First-principles data

Formula, Symmetry, Case, Method, Remark, WF [eV]
MnFe2Pt(100), I4/mmm, thickness t = 3.6 Å, DFT-r2SCAN, not the ground state, 4.24
La5Zn4Al(110), P4/mmm, thickness t = 10.4 Å, DFT-PBEsol, -, 2.90
Li2UN2(11-20), P-3m1, thickness t = 8.6 Å, LDA+SOC, doubtful, 2.90
Zr2AuAg(110), P4mm, thickness t = 4.9 Å, r2SCAN+SOC, -, 4.07
Ge2Bi2Se5, -, "point defect Br_Se (next to 3 Bi) in a sheet, 20% Br substitution", vdW-DF3-opt2, doubtful, 4.59
Co3Si, -, "(100) film, about 8 Å thick", DFT-HSE06, doubtful, 4.45
NiCuAl3(11-20), R3m, thickness t = 6.9 Å, DFT (LDA), -, 4.46
ScIrAl2(001), Cmcm, thickness t = 10.5 Å, DFT-PBEsol, doubtful, 4.03
WRu2Al(110), P4/mmm, thickness t = 4.2 Å, DFT-PBEsol, doubtful, 4.90
Ti3Cu2(101), I4/mmm, thickness t = 12.0 Å, DFT-PBEsol, -, 3.66
Sc2Pd4ZnIn(10-10), R-3m, thickness t = 6.5 Å, DFT-HSE06, -, 3.68
Y2Pt3Cu(10-10), P63/mmc, thickness t = 14.1 Å, r2SCAN+SOC, -, 3.47
MgScPd4Ga2, R-3m, "(10-10) surface, 3.8 Å film", optPBE-vdW, -, 3.89
Ta2Rh(101), I4/mcm, thickness t = 11.9 Å, optB88-vdW, -, 4.16
YCoSb2(101), P4/nmm, thickness t = 7.8 Å, DFT-r2SCAN, -, 4.46
CuInSn(101), P42/mmc, thickness t = 3.6 Å, r2SCAN+SOC, -, 4.23
Ti2C, -, "(100) film, about 10 Å thick", rev-vdW-DF2, -, 2.92
Ti3Zr2C2N3(100), C2/m, thickness t = 13.5 Å, DFT-r2SCAN, -, 3.89
LaPt2Ge(100), Pnma, thickness t = 11.4 Å, r2SCAN+SOC, -, 4.64
Rh3Zn2Sb(11-20), P-3m1, thickness t = 6.5 Å, WC, -, 4.53
MgOsO4(010), Cmmm, thickness t = 13.0 Å, rev-vdW-DF2, -, 6.02
Y2Zr2N3(001), C2/m, thickness t = 16.6 Å, GAM, -, 3.53
anti-NiAs-type RhB(10-10), -, thickness t = 11.6 Å, r2SCAN+rVV10, -, 4.45
Ti3AuAl2(110), P4/mmm, thickness t = 8.0 Å, DFT-r2SCAN, -, 4.15